DFT results

[HISS] CaGa2PdPt (space group #129), (1 0 0) surface, 8.2 Å thick layer (remark: doubtful: it includes the strain energy of another functional's geometry): surface formation energy = 1.10 J m⁻²
[HSE12s+SOC] TaNbMo2 (space group Cmm2), (010) surface, 11.4 Å film (remark: doubtful: it includes the strain energy of another functional's geometry): surface formation energy = 2.86 J m⁻²
[WC] AuCl2K (space group #12), (1 0 0) surface, 4.1 Å thick layer (remark: doubtful: it includes the strain energy of another functional's geometry): surface formation energy = 0.06 J m⁻²
[vdW-DF3-opt1] ordered Ca3Ga0.5Al0.5 (space group #139), (1 0 0) surface, 7.9 Å thick layer (remark: doubtful: it includes the strain energy of another functional's geometry): surface formation energy = 0.66 J m⁻²
[PBEsol] Al5Ti4 (space group #139), (1 1 0) surface, 12.2 Å thick layer: surface formation energy = 2.01 J m⁻²
[PBEsol] Cu2Ge2Mg2Y (space group #166), (11-20) surface, 8.4 Å thick layer: surface formation energy = 1.20 J m⁻²
[PBEsol+D3] As2BaLi2 (space group #139), (1 0 0) surface, 13.5 Å thick layer (remark: doubtful: it includes the strain energy of another functional's geometry): surface formation energy = 1.05 J m⁻²
[r2SCAN] GaRuU (space group #189), (10-10) surface, 17.4 Å thick layer (remark: doubtful): surface formation energy = 1.59 J m⁻²
[PBEsol] CaNiAgGe (space group P4/nmm), (100) surface, 3.9 Å film: surface formation energy = 1.06 J m⁻²
[PET-OMAD-S (machine-learned potential)] Au5Cu2 (space group #15), (1 1 0) surface, 8.9 Å thick layer: surface formation energy = 1.17 J m⁻²
[HSE06] MgSe4Te2Zn5 (space group #157), (10-10) surface, 18.5 Å thick layer: surface formation energy = 0.25 J m⁻²
[r2SCAN] InRu4Sc5 (space group #123), (1 0 1) surface, 12.6 Å thick layer: surface formation energy = 2.07 J m⁻²
[r2SCAN] O4Sr2Ta (space group #139), (1 0 0) surface, 10.0 Å thick layer: surface formation energy = 1.04 J m⁻²
[r2SCAN] Nb2MoCo (space group Fm-3m), (110) surface, 4.4 Å film (remark: doubtful): surface formation energy = 2.50 J m⁻²
[HSE06] Fe2SnU2 (space group #127), (1 0 0) surface, 10.8 Å thick layer (remark: doubtful: it includes the strain energy of another functional's geometry): surface formation energy = 1.73 J m⁻²
[PBEsol] BaPPd (space group #187), (11-20) surface, 10.4 Å thick layer: surface formation energy = 0.94 J m⁻²
[SevenNet-0 (machine-learned potential)] In7Pd2Sc (space group #139), (1 0 0) surface, 4.5 Å thick layer: surface formation energy = 0.58 J m⁻²
[HSE06] BiPtS (space group #198), (0 0 1) surface, 9.4 Å thick layer (remark: doubtful: it includes the strain energy of another functional's geometry): surface formation energy = 0.37 J m⁻²
[r2SCAN] AuCu3-type uranium trialuminide, (1 1 1) surface, 9.7 Å thick layer (remark: not the ground state; doubtful): surface formation energy = 1.51 J m⁻²
[PBEsol] Al3CuY2 (space group #156), (11-20) surface, 8.9 Å thick layer: surface formation energy = 1.50 J m⁻²
[optB88-vdW] Hf6Ti2Zr (space group #191), (10-10) surface, 8.4 Å thick layer (remark: doubtful: it includes the strain energy of another functional's geometry): surface formation energy = 2.02 J m⁻²
[r²SCAN+rVV10] BaRh2Sb (space group R-3m), (10-10) surface, 3.9 Å film: surface formation energy = 1.26 J m⁻²
[r²SCAN+rVV10] Mo3V5 (space group #123), (1 1 0) surface, 10.7 Å thick layer: surface formation energy = 3.04 J m⁻²
[r2SCAN] CrN2Ni (space group #122), (1 1 0) surface, 4.5 Å thick layer (remark: doubtful: it includes the strain energy of another functional's geometry): surface formation energy = 1.81 J m⁻²